Simulation summary

formula & space group & method & reflectivity at 450 nm [%] & reflectivity at 550 nm [%] & reflectivity at 633 nm [%] & reflectivity at 650 nm [%] \\
\hline
Mn-Pt-Ga compound MnPt$_{6}$Ga & P4/mmm & DFT (r2SCAN) & 62 & 58 & 58 & 58 \\
Mg-Au-In compound Mg$_{5}$Au$_{3}$In & P6$_{3}$/mcm & DFT (r2SCAN) & 76 & 81 & 82 & 82 \\
Y-Rh-Pd compound Y$_{4}$Rh$_{3}$Pd & P4/mmm & DFT (r2SCAN) & 34 & 43 & 56 & 58 \\
Y-Pt-Ga compound Y$_{3}$Pt$_{4}$Ga$_{2}$ & C2/m & DFT (r2SCAN) & 45 & 47 & 56 & 57 \\
AuSnSe2 & R-3m & r²SCAN+rVV10 & 28 & 28 & 30 & 31 \\
barium iridium gallium boride (Ba$_{2}$Ir$_{2}$Ga$_{2}$B) & C2/m & DFT (r2SCAN) & 40 & 40 & 41 & 40 \\
Mg-Pd-Pt compound Mg$_{8}$PdPt$_{2}$ & Immm & DFT (r2SCAN) & 58 & 60 & 76 & 78 \\
Sr-Pd-Cu compound Sr$_{6}$Pd$_{2}$Cu & C2/m & r²SCAN+rVV10 & 39 & 55 & 65 & 66 \\
Sc3PtIn3Sn2 & P-62m & DFT (r2SCAN) & 55 & 45 & 52 & 53 \\
YIrB4 & Pbam & DFT (r2SCAN) & 40 & 37 & 37 & 37 \\
Ti2PdPtCu2In2 & P-4m2 & DFT (r2SCAN) & 42 & 42 & 44 & 45 \\
Mg-Ag compound Mg$_{2}$Ag$_{3}$ & I4/mmm & DFT (r2SCAN) & 68 & 73 & 82 & 84 \\